First-principles data

| Formula | System | Theory | Remark | Result |
|---|---|---|---|---|
| a-InGaZnO (In:Ga:Zn = 4:1:1) | O atom (neighbours In at 2.19 Å (which has 5 O), In at 2.25 Å (5 O), In at 2.29 Å (5 O), In at 2.32 Å (6 O); 1.68 Å from the defect) at an O vacancy (charge +2; the missing O was bonded to 4 In; nearest metals In at 2.0 Å, In at 2.3 Å, In at 2.5 Å, In at 2.6 Å and In at 3.1 Å) | HSE06 ΔSCF on r2SCAN geometries | not checked against measurements; a learned potential made the glass; includes a lasting rearrangement of the glass; without the cell's charged background, about 0.2 eV higher per unit of positive charge | O 1s binding energy relative to the average for oxygen in the defect-free film 0.13 eV |
| clean Cu(111) surface | O atom (bonded to C and Ti) of intact adsorbed Ti(OiPr)4, coverage 0.67 per nm² | PBEsol ΔSCF on r2SCAN+rVV10 geometries | not checked against measurements; the hole is probably overscreened in this small cell; a charge-transfer final state, so the main line may lie higher | core-level O 1s binding-energy shift (relative to O bonded to C and Ti in gaseous Ti(OiPr)4, after adding the adsorbate-free surface's work function) 0.86 eV |
| SiO2-on-Si3N4 structure | O atom (bonded to 2 Si at 1.60 to 1.61 Å with an angle of 130°; 5.0 Å from the defect's centre; 1.5 Å into the amorphous SiO2 from the interface) at an O vacancy (charge 0; 5.1 Å into the amorphous SiO2 from the interface) in a stack | HSE06 ΔSCF | atoms' shifts narrowly missed their lab check; one small model of the interface | XPS binding-energy shift of O 1s from the same atom's defect-free value -0.07 eV |
| bare TiSi2 (001) substrate (C54 phase) | O atom (in C3CoO3; bonded to C, and to Ti of the surface; O-C 1.18 Å, O-surface Ti 2.43 Å) of reacted Co(CO)3(NO) (split into C3CoO3 (on Si and Ti), N (on Si and Ti) and O (on Si and Ti)), coverage 0.64 per nm² | RPBE ΔSCF on r2SCAN+rVV10 geometries | not checked against measurements; the thin slab distorts; the surface is metastable, as it has a lower form; other products may be lower | O 1s binding energy shift relative to O bonded to C in gas-phase Co(CO)3(NO) (work function of the adsorbate-free surface added) -3.55 eV |
| a-InGaZnO (In:Ga:Zn = 2:3:1) | O atom (neighbours Ga at 1.82 Å (which has 4 O), Ga at 1.86 Å (4 O), In at 2.19 Å (5 O); 3.24 Å from the defect) at an O vacancy holding one H (charge -1; as H on metal; the missing O was bonded to 1 In, 1 Ga and 2 Zn; nearest metals Zn at 1.8 Å, Zn at 1.9 Å, Ga at 2.1 Å, In at 2.4 Å and In at 3.4 Å) | HSE06 ΔSCF on r2SCAN geometries | not checked against measurements; a learned potential made the glass; metals trap two of the electrons, and in HSE06 such forms are almost never as stable as charge +1; without the cell's charged background, about 0.2 eV higher per unit of positive charge | O 1s binding energy relative to the average for oxygen in the defect-free film 0.26 eV |
| SiO2 layer on the (001) surface of silicon | O atom (bonded to 2 Si at 1.61 to 1.64 Å with an angle of 134°; 3.1 Å from the defect's centre; 0.3 Å into the amorphous SiO2 from the interface) at a Si dangling bond (backed by three O) with added OH (charge 0; 2.6 Å into the amorphous SiO2 from the interface) in a stack | PBEsol ΔSCF on HSE06 geometries | atoms' shifts narrowly missed their lab check; one small model of the interface | XPS binding-energy shift of O 1s from the same atom's defect-free value 0.16 eV; contribution of initial-state effects to the oxygen 1s XPS shift compared with the same atom without the defect 0.21 eV; final-state component of the O 1s CLS vs. the same atom in the defect-free cell -0.05 eV |
| amorphous Ga-Zn oxide (Ga:Zn = 1:1) | O atom (neighbours Ga at 1.82 Å (which has 4 O), Ga at 1.90 Å (3 O), Zn at 1.96 Å (4 O); 3.5 Å from the defect) at an O vacancy (charge 0; the missing O was bonded to 3 Ga; nearest metals Ga at 1.5 Å, Ga at 1.9 Å, Ga at 2.1 Å, Zn at 3.2 Å and Zn at 3.6 Å) | r2SCAN ΔSCF | not checked against measurements; a learned potential made the glass; includes a lasting rearrangement of the glass | O 1s binding energy relative to the average for oxygen in the defect-free film -0.21 eV |
| a-Ga-Zn-O (cation ratio Ga:Zn = 2:1) | O atom (neighbours Ga at 1.86 Å (which has 4 O), Ga at 1.92 Å (5 O), Zn at 1.97 Å (5 O), Zn at 2.16 Å (3 O); 3.04 Å from the defect) at an O vacancy with one H 2.0 Å away (charge -1; as H on metal; the missing O was bonded to 2 Ga and 2 Zn; the metals nearest to the vacant site are Ga at 1.5 Å, Zn at 1.6 Å, Ga at 2.0 Å, Zn at 2.7 Å and Zn at 2.8 Å) | HSE06 ΔSCF on r2SCAN geometries | not checked against measurements; a learned potential made the glass; metals trap two of the electrons; without the cell's charged background, about 0.2 eV higher per unit of positive charge | O 1s binding energy relative to the average for oxygen in the defect-free film -0.22 eV |